Li2SeO4 (R-3) by DFT-r2SCAN -> mean on-site force constant Φ_ii of Li 73 N/m, mean on-site force constant Φ_ii of Se 993 N/m, mean on-site force constant Φ_ii of O 278 N/m
orthorhombic Sr2AgF8 (Immm, #71) by DFT-r2SCAN -> mean on-site force constant Φ_ii of Ag 461 N/m, mean on-site force constant Φ_ii of Sr 94 N/m, mean on-site force constant Φ_ii of F 98 N/m
orthorhombic MgCl2·H2O (Pnma, #62) by r2SCAN+rVV10 -> mean on-site force constant Φ_ii of Mg 119 N/m, mean on-site force constant Φ_ii of O 598 N/m, mean on-site force constant Φ_ii of H 272 N/m, mean on-site force constant Φ_ii of Cl 72 N/m
orthorhombic aluminium tantalate (Pnc2, #30) by DFT-r2SCAN -> mean on-site force constant Φ_ii of Al 264 N/m, mean on-site force constant Φ_ii of Ta 572 N/m, mean on-site force constant Φ_ii of O 270 N/m
Ba5TeSe4 (Immm) by r2SCAN+rVV10 -> mean on-site force constant Φ_ii of Ba 66 N/m, mean on-site force constant Φ_ii of Te 70 N/m, mean on-site force constant Φ_ii of Se 55 N/m
orthorhombic calcium sulphosilicate (Pnma, #62) by DFT-r2SCAN -> mean on-site force constant Φ_ii of Ca 137 N/m, mean on-site force constant Φ_ii of Si 738 N/m, mean on-site force constant Φ_ii of S 1253 N/m, mean on-site force constant Φ_ii of O 299 N/m
half-Heusler MnNiSb (F-43m) by DFT-r2SCAN -> mean on-site force constant Φ_ii of Mn 100 N/m, mean on-site force constant Φ_ii of Ni 143 N/m, mean on-site force constant Φ_ii of Sb 161 N/m
SrTaO2N (Cc) by DFT-r2SCAN -> mean on-site force constant Φ_ii of Sr 101 N/m, mean on-site force constant Φ_ii of Ta 466 N/m, mean on-site force constant Φ_ii of O 180 N/m, mean on-site force constant Φ_ii of N 278 N/m
monoclinic Pb2Te3 (C2/c, #15) by r2SCAN+rVV10 -> mean on-site force constant Φ_ii of Pb 42 N/m, mean on-site force constant Φ_ii of Te 63 N/m
trigonal SrRuVO6 (P3, #143) by DFT-r2SCAN -> mean on-site force constant Φ_ii of Sr 93 N/m, mean on-site force constant Φ_ii of Ru 572 N/m, mean on-site force constant Φ_ii of V 413 N/m, mean on-site force constant Φ_ii of O 215 N/m
MgSiO3 post-perovskite (Cmcm) by DFT-r2SCAN -> mean on-site force constant Φ_ii of Mg 161 N/m, mean on-site force constant Φ_ii of Si 481 N/m, mean on-site force constant Φ_ii of O 307 N/m
GaCrWO6 (P42nm) by r2SCAN+U -> mean on-site force constant Φ_ii of Ga 250 N/m, mean on-site force constant Φ_ii of Cr 351 N/m, mean on-site force constant Φ_ii of W 577 N/m, mean on-site force constant Φ_ii of O 251 N/m
monoclinic LiVO2 (C2/m, #12) by r2SCAN+U -> mean on-site force constant Φ_ii of Li 49 N/m, mean on-site force constant Φ_ii of V 313 N/m, mean on-site force constant Φ_ii of O 193 N/m
scacchite (MnCl2) (R-3m) by r2SCAN+U+rVV10 -> mean on-site force constant Φ_ii of Mn 92 N/m, mean on-site force constant Φ_ii of Cl 73 N/m
tetragonal Sr2MnMoO6 (I4/m, #87) by r2SCAN+U -> mean on-site force constant Φ_ii of Sr 101 N/m, mean on-site force constant Φ_ii of Mn 289 N/m, mean on-site force constant Φ_ii of Mo 468 N/m, mean on-site force constant Φ_ii of O 172 N/m
erniggliite (Tl2SnAs2S6) by r2SCAN+rVV10 -> mean on-site force constant Φ_ii of Tl 25 N/m, mean on-site force constant Φ_ii of Sn 165 N/m, mean on-site force constant Φ_ii of As 195 N/m, mean on-site force constant Φ_ii of S 115 N/m